Calculated properties

O vacancy next to 2 substitutional N on 2 neighboring O sites, near the interface of amorphous Al₂O₃ on amorphous InGaZnO₄, 2.0 Å into the a-Al₂O₃ from interface 1; DFT-r2SCAN (remark: one site in one model; one charge is only metastable; the glass itself may hold the carrier; includes a wider rearrangement of the stack; the same calculation in HSE06 missed its lab check); +1/0 CTL referenced to the VBM of amorphous InGaZnO₄ 2.16 eV